1. α-cristobalite SiO2(101) with 4.9 single silanols per nm², then modified (added HCl: 0.6 per nm²), recoil ejection of SiCl from the surface, kick along the outward normal to the group SiCl as a whole, which has 3 Si-O bonds to the surface and whose Si lies 3.51 Å below the highest atom, 1.63 nm² cell at 0 K, one trajectory after a recoil of 41.5 eV: r²SCAN molecular dynamics magnetic moment summed over the atomic spheres of the SiCl at 39.09 fs 0.00 Bohr magnetons, magnetic moment summed over the atomic spheres of the SiCl at 45.03 fs 0.05 Bohr magnetons, magnetic moment summed over the atomic spheres of the SiCl at 52.24 fs 0.03 Bohr magnetons, magnetic moment summed over the atomic spheres of the SiCl at 58.61 fs 0.02 Bohr magnetons, magnetic moment summed over the atomic spheres of the SiCl at 66.24 fs 0.03 Bohr magnetons, magnetic moment summed over the atomic spheres of the SiCl at 72.92 fs 0.02 Bohr magnetons